| formula | method | remark | distance from the Y atom to its nearest neighbour, Se (charge -2) [Å] | Bader charge of the Y atom (charge -2) [e] |
|---|---|---|---|---|
| free-standing 2H-MoSe$_{2}$ monolayer containing Y_Mo beside V_Se | HSE | such sites, shapes and spins missed their lab check | 2.70 | 1.72 |